ZrIr₂In(100) slab (space group No. 139), 6.4-Å-thick slab by DFT (r2SCAN) → nearest-neighbor distance averaged over all atoms 2.729 angstrom, slab thickness between the outermost nuclei 5.167 angstrom, shortest nearest-neighbor distance 2.639 angstrom
PtPdNi₂, (112̄0) surface slab, ~8 Å thick, outermost Pd replaced by Zn by DFT-PBEsol → nearest-neighbor distance averaged over all atoms 2.484 angstrom, vertical distance between the top and bottom atoms 6.622 angstrom, separation between a replacement atom and the closest atom in the rest of the thin film 2.531 angstrom
BeAg2I4 (space group I-42m), (101) surface, 16.7 Å film by hybrid DFT (HSE06) → nearest-neighbor distance averaged over all atoms 2.525 angstrom, slab thickness between the outermost nuclei 15.45 angstrom, shortest nearest-neighbor distance 2.368 angstrom
MgRh₂Al(110) slab (space group No. 123), 8.5-Å-thick slab by DFT (r2SCAN) → nearest-neighbor distance averaged over all atoms 2.559 angstrom, slab thickness between the outermost nuclei 6.710 angstrom, shortest nearest-neighbor distance 2.517 angstrom
Cd4HgSSe4 (space group Imm2), (100) surface, 4.3 Å film by hybrid DFT (HSE06) → nearest-neighbor distance averaged over all atoms 2.546 angstrom, slab thickness between the outermost nuclei 2.785 angstrom, shortest nearest-neighbor distance 2.461 angstrom
ScCuSSe(100) slab (space group No. 12), 18.6-Å-thick slab by hybrid DFT (HSE06) → nearest-neighbor distance averaged over all atoms 2.396 angstrom, slab thickness between the outermost nuclei 16.75 angstrom, shortest nearest-neighbor distance 2.246 angstrom
MnCo₃(100) slab (space group No. 139), 8.6-Å-thick slab by DFT-PBEsol (remark: doubtful) → nearest-neighbor distance averaged over all atoms 2.402 angstrom, slab thickness between the outermost nuclei 7.205 angstrom, shortest nearest-neighbor distance 2.374 angstrom
MgCdZnTe₃(100) slab (space group No. 44), 8.9-Å-thick slab by hybrid DFT (HSE06) → nearest-neighbor distance averaged over all atoms 2.699 angstrom, slab thickness between the outermost nuclei 7.303 angstrom, shortest nearest-neighbor distance 2.613 angstrom
Sr₃As₂(0001) slab (space group No. 164), 20.2-Å-thick slab by DFT-PBEsol → nearest-neighbor distance averaged over all atoms 3.129 angstrom, slab thickness between the outermost nuclei 17.51 angstrom, shortest nearest-neighbor distance 3.067 angstrom
Pb₂SnSTe₂(112̄0) slab (space group No. 164), 4.4-Å-thick slab by DFT (r2SCAN) → nearest-neighbor distance averaged over all atoms 2.827 angstrom, slab thickness between the outermost nuclei 2.108 angstrom, shortest nearest-neighbor distance 2.723 angstrom
Pt₂NiIn₄(101̄1) slab (space group No. 166), 7.2-Å-thick slab by DFT (r2SCAN) → nearest-neighbor distance averaged over all atoms 2.641 angstrom, slab thickness between the outermost nuclei 5.526 angstrom, shortest nearest-neighbor distance 2.531 angstrom
Mn₄Co₃Ni(100) slab (space group No. 139), 8.0-Å-thick slab by DFT (r2SCAN) → nearest-neighbor distance averaged over all atoms 2.458 angstrom, slab thickness between the outermost nuclei 6.229 angstrom, shortest nearest-neighbor distance 2.436 angstrom